1. initially bare TiN(100), then modified (N replaced by 2 O: 2.8 per nm²), recoil ejection of TiO3 from the surface, kick along the outward normal to the group TiO3 as a whole with ligands that it shared with its neighbours, which has 3 Ti-N and 8 O-Ti bonds to the surface and whose Ti lies 1.64 Å below the highest atom, 0.71 nm² cell at 0 K, one trajectory after a recoil of 19.26 eV: r2SCAN molecular dynamics surface-normal KE of TiO3 at 98.7 fs 1.81 eV, surface-normal KE of TiO3 at 127.68 fs 1.22 eV, surface-normal KE of TiO3 at 161.36 fs 1.09 eV